Simulation summary

- monoclinic In2Ga2As3N (#6): AM05 (remark: doubtful: it includes the strain energy of another functional's geometry) ΔE_mix vs. Pmc21 InGaN2 and Pmc21 InGaAs2 109.7 meV/atom